DFT results

tetragonal Co3Cd2 (P4/mmm, #123)
functional: DFT (r2SCAN)
remark: doubtful
spin polarisation near the Fermi level: -43.75 %